Compound; Space group; Case; experimental value; Theory; Remark; Result
ZrWO5; I4mm; -; -; PET-OMAD-S (machine-learned potential); -; softest optical mode frequency at q = 0 (negative if unstable) -163.9 cm⁻¹
cubic BaTiO3; Pm-3m; -; band gap = 3.41 eV (thermal gap from high-temperature equilibrium conductivity (above 600 C), conductivity minimum vs PO2); DFT-PBE; -; calculated lowest direct bandgap 1.866 eV
LiBSiS4; No. 82; -; -; DFT-PBEsol; -; K_0 48 GPa
Al4Nb3C6; R-3m; -; -; DFT-PBEsol; -; density of electronic states g(E) within roughly 0.4 eV on either side of the Fermi level 0.260 states/eV per atom
Sb4AlP2As3; No. 119; in the In4AlP2As3 lattice; -; DFT-r2SCAN; -; density of electronic states g(E) within roughly 0.2 eV on either side of the Fermi level 0.421 states/eV per atom
β-manganese(IV) oxide; No. 136; -; -; DFT-HSE06; -; magnetic moment per atom 0.00 Bohr magnetons per atom
WHfS4; -; sheet; -; DFT-PBE; -; calculated band gap 0.00 eV
Mo2S2SeTe; No. 156; +2% strain applied along the [11-20] axis; -; PBE+D3(BJ); -; "E_strain 4.016 meV per atom; tension-positive uniaxial stress 3.400 GPa"
SbPbPCl; -; two-dimensional structure; -; DFT-r2SCAN; doubtful; density of electronic states g(E) within roughly 0.2 eV on either side of the Fermi level 0.285 states/eV per atom
zinc-blende SiGe; F-43m; -; Si0.5Ge0.5 (alloy, amorphous): optical gap = 1.45 eV (film, hydrogenated a-Si,Ge:H, about 50 at.% Ge, glow discharge, Tauc plot); HSEsol; -; calculated band gap 1.05 eV
PbTiO3; Amm2; -3% biaxial strain in the (100) plane; -; PBE0; -; calculated lowest direct bandgap 4.070 eV
Ti8C5; No. 166; ε_biax = +3% in the (0001) plane; -; GFN1-xTB (tight binding); -; "E_strain 22.01 meV per atom; ⟨σ_∥⟩ (tension positive) 9.230 GPa"
GeHfCSn; No. 160; -; -; DFT-PBEsol; -; mean atomic volume 19.4 Å³/atom
Ba2TiSnO6; No. 123; ε_biax = +2% in the (110) plane; -; DFT-PBEsol; -; electron effective mass 0.39 mₑ
RhPtAl2; No. 123; ε_biax = -1.5% in the (001) plane; -; DFT-PBEsol; -; "density of electronic states g(E) within roughly 0.2 eV on either side of the Fermi level 0.496 states/eV per atom; mean Fermi speed 4.886 10⁵ m/s; E_strain 6.791 meV per atom; ⟨σ_∥⟩ (tension positive) -4.666 GPa"
Y2AlBN4; No. 8; -; -; DFT (LDA); -; calculated band gap 1.83 eV